First-principles data

- Mg2ScHf3N6 (space group C2/m): r2SCAN elastic stiffness C11 394 GPa, elastic stiffness C12 113 GPa, elastic stiffness C13 127 GPa, elastic stiffness C22 478 GPa, elastic stiffness C23 81.0 GPa, elastic stiffness C33 427 GPa
- CrSnO4 (space group C2/m): r2SCAN+U elastic stiffness C44 138 GPa, elastic stiffness C55 93.9 GPa, elastic stiffness C66 39.6 GPa, elastic stiffness C15 10.0 GPa, elastic stiffness C25 -1.8 GPa, elastic stiffness C35 2.1 GPa
- BaCr2O7 (space group C2/c): r2SCAN elastic stiffness C44 13.0 GPa, elastic stiffness C55 19.4 GPa, elastic stiffness C66 20.5 GPa, elastic stiffness C15 -0.3 GPa, elastic stiffness C25 -5.2 GPa, elastic stiffness C35 -4.1 GPa
- Zr2Ni (space group C2/m): r2SCAN elastic stiffness C44 46.9 GPa, elastic stiffness C55 58.6 GPa, elastic stiffness C66 30.8 GPa, elastic stiffness C15 -4.0 GPa, elastic stiffness C25 3.3 GPa, elastic stiffness C35 12.8 GPa